Al3PAs2 (P63mc)
functional: revPBE
remark: doubtful: it includes the strain energy of another functional's geometry
formation energy: -0.5 eV per atom

dimanganese phosphide (P-62m, No. 189), FM state
functional: DFT-LDA
remark: doubtful: it relaxed to a cell whose proportions differ from the given one's by over 8%
formation energy: -0.5 eV per atom

Ga7Cd3Mn2 (C2/m, No. 12)
functional: GGA-PBE
formation energy: 0.0 eV per atom

Al2GaIn2P5 (Cm, No. 8)
functional: AM05
remark: doubtful: it includes the strain energy of another functional's geometry
formation energy: -0.4 eV per atom

InSc3Y2N6 (C2/m, No. 12)
functional: DFT-LDA
formation energy: -1.9 eV per atom

SnNbPb2O6 (P4/mmm, No. 123)
functional: GGA-PBE
remark: doubtful: it includes the strain energy of another functional's geometry
formation energy: -1.6 eV per atom

FeCdMg2O4 (P4/mmm, No. 123)
functional: GGA-PBE
remark: doubtful: it includes the strain energy of another functional's geometry
formation energy: -1.2 eV per atom

Sn6SSe5 (Amm2, No. 38)
functional: DFT-LDA
remark: doubtful: it includes the strain energy of another functional's geometry
formation energy: -0.4 eV per atom